gaseous NiH(iPr-amd), name: (N,N'-diisopropylacetamidinato)hydridonickel by binary-encounter-Bethe (BEB) theory on Hartree-Fock orbitals with an ωB97M-V threshold (remark: not checked against measurements; its ionization threshold is unsure) => electron-impact ionisation rate coefficient for Maxwellian electrons at kT = 2 eV 7.8e-16 m³/s, electron-impact ionisation rate coefficient for Maxwellian electrons at kT = 3 eV 5.3e-15 m³/s, electron-impact ionisation rate coefficient for Maxwellian electrons at kT = 5 eV 3.2e-14 m³/s, electron-impact ionisation rate coefficient for Maxwellian electrons at kT = 10 eV 1.7e-13 m³/s
AlCl_ads + H_ads → Al_ads + HCl_ads on aluminum-terminated Ni2Al3(10-11) by r2SCAN+rVV10//rev-vdW-DF2 (remark: the same calculation in rev-vdW-DF2 missed its lab check; probably too high; only an estimate, as no saddle converged) => energy barrier measured from the isolated adsorbed reactants 2.46 eV
Mn at the (20-21)[1-210] symmetric tilt grain boundary in hcp Ru, substituting on the most compressed Ru site, one solute atom per 0.72 nm² by r2SCAN (remark: this method missed its lab check) => solute segregation energy, referenced to a substitutional site in bulk Ru (negative values favour segregation) -0.11 eV
(0001)-oriented α-Al2O3 with its surface hydroxylated to 15.3 bridging OH per nm², Ru atom (in a molecule with no bond to the surface; bonded to 10 C) of intact adsorbed (benzene)(1,3-cyclohexadiene)ruthenium, coverage 0.73 × 10¹⁴ cm⁻² by r2SCAN ΔSCF on r2SCAN+rVV10 geometries (remark: its lab check passed, but had no case like this; its calibration, in a metal, may not carry over; less sure for a transition metal in a compound) => Ru 3d5/2 core-level binding energy (CLBE, from the surface's pre-adsorption vacuum level, aligned to one measured peak) 284.43 eV
MgAl2O4 spinel, aluminum-site yttrium (Y_Al) by r2SCAN with HSE06 band edges => max. stable charge state q 1 e, minimum stable charge q_min 0.00 e
vacancy of O at the head-to-tail 90° domain wall on (011) in polar orthorhombic (Pca21) HfO2, a twin that exchanges b and c, by the operation (a,c,b), charge 0, defect at (0.25, 0.75, 0.25) of the non-polar parent's cell, O site 3-fold in one domain and 4-fold in the other, one defect per 74 Å² of wall by PBEsol on r2SCAN+rVV10 geometries (remark: not checked against measurements; the wall slides freely from some places) => Eb to the domain wall (positive if attractive) 0.221 eV
IrO2 (space group P42/mnm), yttrium diffusion via vacancies, substitutional on the Ir site, paired with V_Ir by r2SCAN (remark: not checked against measurements; a structure wasn't relaxed in its final electronic state; activation energies built on it missed their lab check) => Em along [001] 4.65 eV, upper-bound activation energy for migration in three dimensions 5.04 eV, highest saddle-point energy for solute jumps, relative to the most stable solute–vacancy pair 2.93 eV
GaN, gallium-site indium paired with a lithium interstitial defect (In_Ga–Li_i), charge +1, atom: Li with 3 N at 1.89 to 1.95 Å and 6 Ga at 2.29 to 2.43 Å, part of the defect by r2SCAN ΔSCF (remark: such values missed their lab check, which had only other elements) => Li 1s core-level binding energy shift relative to substitutional Li on the Ga site in charge state -2 3.75 eV, initial-state term of ΔEB(Li 1s) (reference: Li on the Ga site, defect charge -2) 4.23 eV, final-state contribution to the Li 1s core-level shift relative to Li on the Ga site in charge state -2 -0.48 eV
the gas-phase silylation Ni(acac)2 + SiH2Cl2 → Ni(SiHCl2)(acac) + Hacac, Hacac: acetylacetone (enol), acac: acetylacetonate by PBE0-D3(BJ)//ωB97X-D3(BJ) (remark: not checked against measurements; the saddle lies below the separated products; a ground state's spin is unsure) => enthalpy of activation at 298 K (triplet pathway, from separated reactants) 108.1 kJ/mol
clean Cu(111) + 13.7 H/nm², recoil ejection of CuH from the surface, CuH kicked as a unit along the outward surface normal, shared ligands included, bound by 9 Cu-Cu, 2 Cu-H and 2 H-Cu bonds, Cu 0.79 Å below the topmost atom, 0.66 nm² supercell, T = 0 K, one 5.716 eV recoil trajectory by r2SCAN molecular dynamics => change in potential energy ΔU at t = 13.95 fs 0.29 eV, change in potential energy ΔU at t = 26.97 fs 0.90 eV, change in potential energy ΔU at t = 40.17 fs 1.69 eV, change in potential energy ΔU at t = 55.57 fs 2.67 eV, change in potential energy ΔU at t = 73.17 fs 3.74 eV, change in potential energy ΔU at t = 99.57 fs 4.68 eV
non-crystalline GeSe, reaction Ge-Se + NH3 → Ge-NH2 + H-Se of one molecule with one Ge-Se bond, attack on the Ge of an GeSe2 unit at one 2.5 Å bond chosen for a low saddle point, leaving Se shared by 2 Ge with a bridging angle of 93° by r2SCAN+rVV10 (remark: this method missed its lab check on reaction energies; a learned potential made the glass; the attacked bond doesn't fully break) => ΔrG at 25 °C and gas partial pressures of 1 bar each 1.46 eV, ΔrG at 400 °C and gas partial pressures of 1 bar each 2.01 eV, ΔrG at 900 °C and gas partial pressures of 1 bar each 2.68 eV
tetragonal (P42/nmc) Hf0.5Zr0.5O2 with La on 3.12% of the cation sites and F on 1.56% of the anion sites, stress-free, one quasi-random Zr16Hf15LaO63F cell by r2SCAN+rVV10 (remark: this method missed its lab check) => relative energy with respect to the ferroelectric Pca2_1 phase 49.6 meV per formula unit
amorphous phase of In-Ga-Zn-O with 5:1:6 cation stoichiometry, In atom (bonded to 5 O; 2.64 Å from the defect) at interstitial H (charge +1; as a hydroxyl; nearest metals In at 2.6 Å, In at 2.6 Å, Zn at 2.7 Å, Zn at 2.7 Å and In at 3.0 Å) by r2SCAN (remark: such values missed their lab check, which had only other elements; a learned potential made the glass) => quadrupole coupling constant C_Q of ¹¹⁵In -102 MHz, asymmetry parameter η of the electric field gradient tensor 0.32
Ti(CH3)* → Ti* + CH3* step on silicon/titanium-terminated Ti5Si3(0001) by RPBE//rev-vdW-DF2 (remark: this method puts whole depositions too far uphill; the program warned about an electronic state) => reaction energy for separately adsorbed reactants and products -0.36 eV
CH3CH(CH3)NCHCH* → CH3CH(CH2)NCHCH* + H* on the Ni/Si-terminated NiSi(010) surface (lattice parameters b < a < c) by harmonic transition-state theory on rev-vdW-DF2 (remark: this method missed its lab check on barriers) => log10 of the forward rate constant in s⁻¹ at 200 °C 2.9, log10 of the forward rate constant in s⁻¹ at 300 °C 4.5, log10 of the forward rate constant in s⁻¹ at 400 °C 5.6, log10 of the reverse rate constant in s⁻¹ at 300 °C, per site at unit coverages 0.6
amorphous InGaZnO4 (cooled at 270 K/ps), O atom (of a hydroxyl; neighbours In at 2.15 Å (which has 5 O), Zn at 2.30 Å (5 O), In at 2.42 Å (5 O); H at 0.974 Å; 0.97 Å from the defect) at interstitial H (charge +1; as a hydroxyl; nearest metals Zn at 2.6 Å, In at 2.6 Å, In at 2.7 Å, Zn at 2.9 Å and Ga at 3.2 Å) by r2SCAN with a full core hole (remark: such values missed their lab check; a learned potential made the glass; includes a lasting rearrangement of the glass) => E_onset(with defect) − E_onset(without defect) for the same atom's O K-edge absorption 1.61 eV, shift of the intensity-weighted mean energy of the O K-edge absorption vs. the same atom with the defect absent 0.61 eV